Computed values

When ordered Hf0.5Ti0.5Te2 in P2/m is calculated with r2SCAN+D3(BJ), the heat of formation is -0.90 eV per atom.